## MgHf2O5 (Cmcm)
PBEsol results
lowest optical phonon at the zone centre (negative if imaginary): 65.42 cm⁻¹
mean electronic relative permittivity: 3.832
mean lattice thermal conductivity at 300 K: 10.27 W/(m K)
mean lattice thermal conductivity at 300 K with a single isotope of each element: 10.31 W/(m K)
long-wavelength refractive index (mean over directions): 1.958

## tetragonal SnGe2Si5 (P-42m, tetragonal)
r2SCAN results
computed smallest direct gap: 0.361 eV

## Ir3PtGa4 (P4/mmm)
PET-OMat-S (machine-learned potential) results
volume: 15 Å³/atom

## cubic PdZr3 (Pm-3n, cubic)
PET-OMat-S (machine-learned potential) results
remark: without LO-TO splitting
highest zone-center phonon: 218 cm-1

## rhombohedral DyKTe2 (R-3m, rhombohedral)
PBEsol results
magnetic moment: 1.2 μB/atom

## tetragonal InSrK2 (P4/mmm, tetragonal)
HSE06 results
computed band gap: 0.0 eV

## cubic CoCaLiH6 (F-43m, cubic), +2% biaxial strain in the (110) plane, other dimensions held
r2SCAN results
remark: without LO-TO splitting
highest zone-center phonon: 1888 cm-1

## orthorhombic Al2RhRu2Ti (Cmmm, orthorhombic)
HSE06 results
volume: 13 Å³/atom

## tetragonal AlCd2AuSe4 (I-42m, tetragonal)
MN15 results
computed band gap: 2.5 eV

## RhPtZnCd (Pmmm)
PET-MAD-S 1.6 (machine-learned potential) results
shear modulus (Hill average): 55.30 GPa
Young's modulus (Hill average): 148.8 GPa
Poisson's ratio (Hill average): 0.345
longitudinal speed of sound in a polycrystal: 4.255 km/s
transverse speed of sound in a polycrystal: 2.067 km/s
elastic Debye temperature: 278.8 K

## V2B3 (Cmcm), +3% uniaxial strain along [100], other dimensions held
r2SCAN results
lowest optical phonon at the zone centre (negative if imaginary): 178.3 cm⁻¹

## hexagonal SnInAu (P63mc, hexagonal)
LDA (VWN) results
density of states within about 0.2 eV of the Fermi level: 0.459 states/eV per atom

## rhombohedral AgNaF6 (R-3, rhombohedral), +2% uniaxial strain along [1-100]
PBEsol results
lowest optical phonon at the zone centre (negative if imaginary): 73.41 cm⁻¹
mean electronic relative permittivity: 2.725
long-wavelength refractive index (mean over directions): 1.651

## orthorhombic Mn2CdNAs (Cmcm, orthorhombic)
PBEsol results
magnetic moment: 0.0 μB/atom

## cubic PdMn3C (Pm-3m, cubic)
r2SCAN results
remark: not the ground state
density: 7.183 g/cm³
mean distance to the nearest neighbour: 2.182 Å
lattice constant a: 4.031 Å
mean distance from the Mn site to its 2 nearest neighbours: 2.015 Å

## hexagonal Cu3Pd (P63/mmc, hexagonal)
HSE06 results
density of states within about 0.2 eV of the Fermi level: 0.242 states/eV per atom

## orthorhombic PtRhWV (Pmmm, orthorhombic)
PBEsol results
lowest optical phonon at the zone centre (negative if imaginary): 112.1 cm⁻¹

## Pd2Zn3 (P-3m1)
r2SCAN results
density: 8.576 g/cm³
mean distance to the nearest neighbour: 2.529 Å
lattice constant a: 4.218 Å
lattice constant c: 5.140 Å
mean distance from the Zn site to its first shell of neighbours: 2.747 Å

## B2 AlRu, -1.5% biaxial strain in the (110) plane
r2SCAN results
density of states within about 0.2 eV of the Fermi level: 0.735 states/eV per atom
mean Fermi velocity: 5.921 10⁵ m/s
energy relative to the unstrained cell: 8.277 meV/atom
mean in-plane stress, positive in tension: -6.914 GPa

## triclinic ReLi2Br4Cl2 (P-1, triclinic)
r2SCAN+rVV10 results
remark: not the ground state
volume: 24 Å³/atom

## FrCsKLaI6 (F-43m)
rev-vdW-DF2 results
remark: doubtful: the cell and its end members may not have kept one structure
energy of mixing from Fr2KLaI6 and Cs2KLaI6 in the Fm-3m structure: 0.033 meV/atom

## Hf2Zr2CN3 (Pmmm)
PBEsol results
volume: 12 Å³/atom

## orthorhombic B5P2As2Sb (Imm2, orthorhombic)
PBEsol results
electron effective mass: 0.31 m_e

## Rb2TeS2 (Cmc21)
LDA results
electron effective mass: 0.59 m_e

## monoclinic Ge2Nb2O7 (C2/m, monoclinic)
LAK results
hole mass (harmonic mean over directions): 1.199 m_e

## tetragonal Al6RuIrTi (P4mm, tetragonal)
HSE06 results
remark: doubtful: it includes the strain energy of another functional's geometry
formation energy: -0.5 eV/atom

## tetragonal Al2AuAgLa8 (I4/mmm, tetragonal)
optB88-vdW results
remark: doubtful: it includes the strain energy of another functional's geometry
formation energy: -0.3 eV/atom

## trigonal AlGa2BAs4 (P3m1, trigonal)
r2SCAN+SOC results
formation energy: -0.2 eV/atom

## hexagonal Pb2SeTe (P-6m2, hexagonal)
r2SCAN results
remark: without LO-TO splitting
highest zone-center phonon: 139 cm-1

## KCaP (P4/nmm)
PBEsol results
remark: doubtful
hole mass (harmonic mean over directions): 0.382 m_e

## tetragonal Pd2CaSrSi2 (P4mm, tetragonal)
PBEsol results
resistivity times mean free path, ρλ (in the basal plane): 10.17 10⁻¹⁶ Ω m²
resistivity times mean free path, ρλ (along c): 38.80 10⁻¹⁶ Ω m²
Poisson's ratio (Hill average): 0.268
longitudinal speed of sound in a polycrystal: 4.435 km/s
transverse speed of sound in a polycrystal: 2.496 km/s
elastic Debye temperature: 299.1 K

## orthorhombic Sn3PbSe4 (Cmmm, orthorhombic)
PET-OMat-S (machine-learned potential) results
volume: 28 Å³/atom